Within r2SCAN, lithium platinate (C2/m) (at 5 GPa) (remark: without LO-TO splitting) is found to have an ω_max(Γ) of 624 1/cm.

TiSnTeSSe2 (P1) was studied in HSE06, where its computed E_gap equals 1.01 eV.

Within HISS, ZrCoZn (Cmcm) (-0.8% uniaxial strain along [001]) is found to have an average volume per atom of 15.0 Å3/atom.

Within r2SCAN, In2Ga3BN6 (Pmm2) is found to have a lowest optical phonon frequency at Γ (imaginary shown as negative) of -306.4 1/cm.

Within PBEsol, Cd4MnSe2Te3 (Imm2) (remark: not the ground state) is found to have a formation enthalpy of -0.35 eV/atom.

Within r2SCAN+rVV10, Ir3P3I5Cl (P31m) (remark: doubtful: it includes the strain energy of another functional's geometry) is found to have a formation enthalpy of -0.50 eV/atom.

Te2Se (R3m) was studied in HSE06+D3(BJ), where its computed E_gap equals 0.76 eV.

Within SevenNet-l3i5+D3(BJ) (machine-learned potential), ScCuSSe (C2/m) is found to have a bulk modulus B of 67 GPa.

Cd4Bi6O13 (Amm2) was studied in HISS, where its computed direct gap Eg,dir equals 3.227 eV.

Within HSE12, Mn2PtGe (P4/mmm) is found to have a computed E_gap of 0.00 eV.

wurtzite magnesium telluride (uniaxial strain ∥ [11-20]: -1%) was studied in LAK, where its computed direct gap Eg,dir equals 3.200 eV. Experiment gives unstrained MgTe (β, wurtzite, P63mc) a band gap of 3.49 eV (direct).

Within GW (G0W0@HSE06), half-Heusler ZrNiGe (F-43m) (-1.5% isotropic strain within the (001) plane) is found to have a computed direct gap Eg,dir of 1.889 eV.

CaRuO4 (I41/a) (+0.5% isotropic strain within the (001) plane) was studied in r2SCAN, where its magnetic moment equals 0.00 Bohr magnetons per atom.

CuAg7P4 (P-43m) was studied in r2SCAN, where its average volume per atom equals 17.9 Å3/atom.

CsAcTe2 (R-3m) was studied in r2SCAN, where its lattice parameter a equals 4.908 Å, its lattice constant c equals 26.88 Å, its density equals 5.466 g/cm^3, its nearest-neighbor distance averaged over all atoms equals 3.496 Å and its average distance d_avg from Cs to the 6 nearest atoms equals 3.889 Å.

Cd3AsClI2 (Pm) was studied in HSE06, where its mean As-site bond distance (CN = 4) equals 2.571 Å.

Within MACE-MPA-0 (machine-learned potential), V2MoFe (Fm-3m) is found to have a Voigt–Reuss–Hill shear modulus of 89.40 GPa, a modulus of elasticity (Hill average) of 241.8 GPa, a C11 of 426.4 GPa, a C12 of 196.8 GPa, a C44 of 75.58 GPa and a Poisson's ratio (Hill) of 0.352.

LaYCo (Immm) (at 6 GPa) was studied in r2SCAN, where its distance from Co to its farthest first-shell neighbor equals 2.782 Å and its volume strain εV equals -10.88 %.

CsInBr2 (R-3m) (+2.25% biaxial strain in the (0001) plane, other dimensions held) was studied in CHGNet 0.3.0 (machine-learned potential), where its strain energy equals 1.935 meV per atom and its mean in-plane stress (negative in compression) equals 0.358 GPa.

Within HSE06, luzonite-type InGa3As4 is found to have an average volume per atom of 24.2 Å3/atom.

Mg2Zn3CdSe4Te2 (P1) was studied in r2SCAN (remark: without LO-TO splitting), where its ω_max(Γ) equals 289 1/cm.

Ru2Al (P-3m1) was studied in PBEsol (remark: not the ground state), where its average volume per atom equals 13.5 Å3/atom.

Within MACE-MPA-0 (machine-learned potential), In3AlP2Sb2 (P3m1) is found to have a Voigt–Reuss–Hill shear modulus of 21.34 GPa, a modulus of elasticity (Hill average) of 56.44 GPa, a C11 of 80.17 GPa, a C12 of 41.90 GPa, a C13 of 32.26 GPa and a C33 of 105.1 GPa.

Zn2Sn2As3Sb (C2) was studied in PET-MAD-S 1.6 (machine-learned potential), where its bulk modulus B equals 55 GPa.

LiAgTeBr6 (R3) was studied in LDA, where its average volume per atom equals 25.1 Å3/atom.

LiScAuTl (F-43m) was studied in HSE06, where its computed direct gap Eg,dir equals 1.210 eV.

Within PBEsol, Na2PtP2 (Cmcm) is found to have a formation enthalpy of -0.45 eV/atom.

SnGeSeTe (P21/m) (-1% uniaxial strain along [010]) was studied in HSE06 (remark: doubtful: the step to a band edge, which was taken from another method's bands, may not hold here), where its computed E_gap equals 0.69 eV.

Within r2SCAN, PtAu4 (I4/m) (+0.75% isotropic strain within the (100) plane) is found to have an average volume per atom of 17.1 Å3/atom.

SrMn2As2 (P-3m1) was studied in PET-OMat-S (machine-learned potential) (remark: not the ground state; without LO-TO splitting), where its ω_max(Γ) equals 267 1/cm.

CsMgBeCl5 (P1) was studied in PBEsol, where its average high-frequency dielectric constant equals 2.586 and its n_avg (long-wavelength limit, mean over directions) equals 1.608.

Within PBEsol, NbTaV (Imma) is found to have an average volume per atom of 16.6 Å3/atom.